Computed values

Calculations on HgCdIn2I4 in C2/m with r2SCAN+rVV10 yield a mean electron effective mass of 0.55 electron masses. With r²SCAN, we obtain for La3Cu4Ge2 in C2/m a plasma frequency of 2.61 eV, a rms Fermi velocity of 4.16 ×10⁵ m/s, a resistivity times mean free path of 33.3 ×10⁻¹⁶ Ω m², a lowest plasma frequency of 1.70 eV, a highest plasma frequency of 3.10 eV and a resistivity times mean free path along best axis of 24.6 ×10⁻¹⁶ Ω m². Calculations on EuLiAs$_2$O$_7$ in P1, no. 1 with r²SCAN yield an electron mass (at 9° from [101]) of 9.1 m_e, an electron mass (at 12° from the normal to the ac plane) of 13 m_e and an electron mass (at 8° from [10−1]) of 30 m_e. With r²SCAN, we obtain for Nb$_3$Ti$_2$Si$_4$ in P2$_1$/c, no. 14 an elastic constant (C11) of 318 GPa, an elastic constant (C12) of 122 GPa, an elastic constant (C13) of 88.1 GPa, an elastic constant (C22) of 324 GPa, an elastic constant (C23) of 91.6 GPa and an elastic constant (C33) of 326 GPa. With r2SCAN+rVV10, we obtain for C$_4$H$_6$O$_2$S$_2$ in P$\bar{1}$, no. 2 a nearest neighbours (H–O) of 1.01 Å, a nearest neighbours (C–H) of 1.09 Å, a nearest neighbours (C–O) of 1.23 Å and a nearest neighbours (C–S) of 1.81 Å. Calculations on KSbS$_2$O$_8$ in P2$_1$/c, no. 14 with r²SCAN yield an electron mass (along c) of 2.7 m_e and an electron mass (along b) of 3.2 m_e. With r²SCAN, we obtain for GaAu$_3$Ba$_2$ in Pmm2, no. 25 a volume of 28 Å³ per atom. Calculations on Rb3LiCd2H8 in P-3m1 with r²SCAN yield a distance to the next valence band of 0.06 eV. Calculations on FeCr$_3$B$_2$ in Fmm2, no. 42 with r²SCAN yield a nearest neighbours (B–B) of 2.11 Å, a nearest neighbours (Cr–B) of 2.17 Å and a nearest neighbours (Fe–B) of 2.17 Å. Calculations on FrLa2AgS4 in Cmcm with HSE yield a computed least direct gap of 2.33 eV, a computed band gap with spin-orbit coupling of 2.30 eV and a computed least direct gap with spin-orbit coupling of 2.30 eV. With r²SCAN, we obtain for In$_2$Li$_7$ in P$\bar{3}$m1, no. 164 a nearest neighbours (Li–Li) of 2.79 Å and a nearest neighbours (Li–In) of 2.84 Å. With r²SCAN, we obtain for AlZn$_4$Ag$_5$ in P4/mmm, no. 123 a plasma frequency of 8.18 eV, a rms Fermi velocity of 13.5 ×10⁵ m/s, a resistivity times mean free path of 10.2 ×10⁻¹⁶ Ω m², a lowest plasma frequency of 7.61 eV, a highest plasma frequency of 8.45 eV and a resistivity times mean free path along best axis of 9.49 ×10⁻¹⁶ Ω m². Calculations on PbSrTeO$_6$ in P$\bar{3}$1c, no. 163 with r²SCAN yield a mean Bader charge (Sr) of 1.72 e, a mean Bader charge (Pb) of 2.16 e, a mean Bader charge (Te) of 3.40 e and a mean Bader charge (O) of -1.21 e. With r²SCAN, we obtain for Ga$_3$IrRh$_2$Hf$_3$ in P$\bar{6}$2m, no. 189 an electrons per atom (filled shells, Ga 4s) of 1.1, a band centre from the Fermi level (filled shells, Ga 4s) of -7.12 eV, an electrons per atom (filled shells, Ga 4p) of 2.4 and a band centre from the Fermi level (filled shells, Ga 4p) of -3.21 eV. Calculations on AlB2-type TaB2 in P6/mmm with r²SCAN yield a states at the Fermi level of 0.31 per eV per atom. Calculations on TiZr$_2$N in Immm, no. 71 with r²SCAN yield a states at the Fermi level per eV per atom of its element (Zr 4d) of 0.66, a states at the Fermi level per eV per atom of its element (Ti 3d) of 0.78 and a states at the Fermi level per eV per atom of its element (N 2p) of 0.037. With HSE, we obtain for PdCs$_2$H$_4$ in P4$_2$/mnm, no. 136 a computed least direct gap of 4.22 eV and a computed band gap with spin-orbit coupling of 4.18 eV. Calculations on EuSnI4 in P2/m with r2SCAN+rVV10 shifted to the HSE06 gap yield a computed onset above band gap of 0.20 eV, an onset of direct absorption at 10 per μm of 4.91 eV, a direct absorption at 589 nm of 0.00 per μm and an efficiency of an ideal solar cell 0.5 μm thick by direct absorption of 6.5 %. Calculations on SnP$_2$O$_6$ (tin(II) metaphosphate) in Pbca, no. 61 with r2SCAN+rVV10 yield a nearest neighbours (P–O) of 1.49 Å and a nearest neighbours (Sn–O) of 2.16 Å. With r²SCAN, we obtain for GaIrFeV in F$\bar{4}$3m, no. 216 a wavelength (dip in reflectance) of 540 nm and a reflectance (dip in reflectance) of 51 %. Calculations on AgCu$_4$Ho in F$\bar{4}$3m, no. 216 with r²SCAN yield a field gradient Vzz (Ho) of 0.00 ×10²¹ V/m², a field gradient Vzz (Cu) of -3.96 ×10²¹ V/m², a field gradient's asymmetry (Cu) of 0.00, a quadrupole coupling size (Cu) of 21.1 MHz, a highest NQR line (Cu) of 10.5 MHz and a field gradient Vzz (Ag) of 0.00 ×10²¹ V/m². With r²SCAN, we obtain for the 119Sn Mössbauer spectrum of Sn$_4$Ga$_2$Sr in Cmmm, no. 65 a mean isomer shift against CaSnO3 or SnO2 of 2.76 mm/s. With r²SCAN, we obtain for C40 niobium disilicide in P6$_4$22, no. 181 a mean interband ε2 from 800 to 2500 nm of 15. Calculations on Hf3Zr3ZnBi2 in P-62m with r²SCAN yield an interband ε2 (3 eV) of 14 and an interband ε2 (5 eV) of 9.8. With r²SCAN, we obtain for CaSiN$_2$ (calcium silicon nitride) in Pna2$_1$, no. 33 a hole mass (along c) of 1.1 m_e, a hole mass (along a) of 2.0 m_e and a hole mass (along b) of 2.8 m_e. With r²SCAN, we obtain for InZrSc$_4$ in Pmmm, no. 47 a nearest neighbours (Sc–Sc) of 3.13 Å, a nearest neighbours (Sc–In) of 3.18 Å and a nearest neighbours (Sc–Zr) of 3.18 Å. With HSE, we obtain for K$_2$CsBAs$_2$ in C2/c, no. 15 a computed least direct gap of 2.58 eV and a computed band gap with spin-orbit coupling of 2.07 eV. Calculations on Zn$_4$AgIr in C2/m, no. 12 with r²SCAN yield an interband ε2 (0.5 eV) of 37, an interband ε2 (0.75 eV) of 42, an interband ε2 (1 eV) of 36, an interband ε2 (1.25 eV) of 25, an interband ε2 (1.5 eV) of 18 and an interband ε2 (2 eV) of 12. Calculations on Li2Mg2(SO4)3 in Pbcn with r²SCAN yield an electron mass (along c) of 0.55 m_e, an electron mass (along a) of 0.60 m_e and an electron mass (along b) of 0.60 m_e. With r²SCAN, we obtain for Gd$_5$O$_{10}$Se$_2$Br$_3$ in C2/m, no. 12 a distance to the next valence band of its spin of 0.00 eV. Calculations on Ga$_3$PdLa in Cmcm, no. 63 with r²SCAN yield a unscreened plasma energy of free electrons of 4.43 eV, a least unscreened plasma energy over polarisations of 3.99 eV, a lowest plasmon of 13.00 eV, a plasmonic quality −ε1/ε2 at 633 nm of 0.07, a sunlight absorbed by an opaque piece of 42 % and a daylight through a 10 nm film of 27 %. With r²SCAN, we obtain for Ta$_2$Ti$_2$Cu$_3$O$_{12}$ in C2/m, no. 12 a shear modulus of 115 GPa, a Young's modulus of 296 GPa, a Poisson ratio of 0.29, a density of 6.79 g/cm³, a hydrostatic bulk modulus of 233 GPa and a universal anisotropy index of 0.42.